1. methylated amorphous SiO2 with 2.8 × 10¹⁴ Si-CH3/cm² and 1.4 × 10¹⁴ OH/cm² (SiOCH model), reaction O-H* + Ru(EtCp)2 → O-Ru(EtCp)* + EtCpH (Ru(EtCp)2 = bis(ethylcyclopentadienyl)ruthenium) at a full inhibitor layer of tris(dimethylamino)(methyl)silane (bound by SiMe(NMe2)3 + H* → SiC5H15N2* + C2H7N; 0.7 per nm²), 1.45 nm² of surface per supercell: r2SCAN+rVV10 (remark: one patch of a glass that a learned potential made; the slab may have a lower form) Bader atomic charge of the O atom taking part in the reaction, at the transition state -1.45 e, Bader atomic charge of the H atom taking part in the reaction, at the transition state 0.42 e, Bader atomic charge of the Ru atom taking part in the reaction, at the transition state 0.81 e, Bader atomic charge of the C atom taking part in the reaction, at the transition state -0.18 e